DFT results

NbCoCuIn [F-43m], (110) surface, 10.8 Å film by DFT (PBEsol) -> surface energy 1.92 J/m²
Al13 Ba7 [P-3m1], gallium incorporated on the aluminum sublattice (6-fold site), substituted fraction x = 1/26 by DFT-LDA -> density of states within about 0.4 eV of the Fermi level 0.484 states/eV per atom
BaPb3O4 [Pm] by vdW-DF-C09 (remark: doubtful: it includes the strain energy of another functional's geometry) -> energy of mixing from PbO and BaO in the Pbcm structure -38.03 meV/atom
Ba3 O9 Sn1 Ti2 [Cmm2], neutral vacancy on the titanium sublattice, 30-atom supercell by r²SCAN+D3(BJ) -> net spin moment of the cell 4 μB, largest spin moment on one atom 0.701 μB
Br6 Cr1 Li1 Rb2 [P-3m1], (10-10) surface, 6.3 Å thick film by r²SCAN+rVV10 -> electron affinity 3.76 eV
In1 Mg1 Pd14 [P4/mmm], neutral vacancy on the palladium sublattice (site 4 of 5), 32-atom supercell, referenced to the pure elements by r2SCAN meta-GGA -> formation energy 1.04 eV
ordered PbSnSe0.5Te0.75S0.75 [Pm] by HSE06 hybrid DFT -> computed band gap 0.28 eV
Al2 B1 Ga1 In2 P6 [Cm] by GFN1-xTB (tight binding) -> volume 21.2 Å³ per atom
Bi1 Cl1 O2 Sr1 [P2_1/m], (010) surface, 8.4 Å thick film by r2SCAN meta-GGA -> electron affinity 2.04 eV
monoclinic NaSbS2 [C2/c], (001) surface, 5.7 Å film by PET-OMAD-S+D3(BJ) (machine-learned potential) -> surface energy 0.48 J/m²
Co3 Sc4 Zn1 [P4/mmm], silver incorporated on the zinc sublattice, substituted fraction x = 1/4 by r2SCAN meta-GGA -> density of states within about 0.4 eV of the Fermi level 0.488 states/eV per atom, spin polarisation near the Fermi level 16.96 %, largest spin moment on one atom 1.210 μB
Mg3HfCo8 [P3m1], neutral Hf-on-Co antisite (site 4 of 4), 36-atom cell, from the pure elements by r²SCAN+rVV10 (remark: doubtful: it includes the strain energy of another functional's geometry) -> formation energy 1.16 eV
In1 Pd2 Zn1 [Fm-3m], (110) surface, 6.7 Å thick film by DFT (PBEsol) -> surface energy 1.12 J/m²
Hf1 In5 Lu2 [Cmmm] by PET-OMAD-S (machine-learned potential) -> formation energy -0.33 eV per atom
Bi3SeS3 [P21/m], P substituting for Se, 1 in 4 by r2SCAN meta-GGA (remark: doubtful) -> substitution energy 0.43 eV
Co3 Fe1 Pd2 [P3m1], (11-20) surface, 3.9 Å thick film by EAM (force field) -> surface energy 1.97 J/m²